Computed values

Sc$_2$GeBr$_2$ (space group R$\bar{3}$m, No. 166) by r2SCAN+rVV10 => square root of the c-axis mean-square displacement (MSD) of Sc at 298 K 0.093 angstrom, rms displacement of Sc perpendicular to c at 298 K 0.085 angstrom, square root of the c-axis mean-square displacement (MSD) of Ge at 298 K 0.085 angstrom, rms displacement of Ge perpendicular to c at 298 K 0.079 angstrom, square root of the c-axis mean-square displacement (MSD) of Br at 298 K 0.097 angstrom, rms displacement of Br perpendicular to c at 298 K 0.103 angstrom